First-principles data

Q: What does sX-LDA give for C15H26O3S in P1 (at 0.5 GPa)?
A: The calculated band gap is 5.4 eV.

Q: What does DFT-PBEsol give for MnFe2 in Fmmm (+1.6% biaxial strain in the (001) plane, other dimensions held)?
A: The mean distance to the nearest neighbour is 2.423 Å, the shortest distance from Mn to its first shell of neighbours is 2.423 Å and the longest distance from Mn to its first shell of neighbours is 2.433 Å.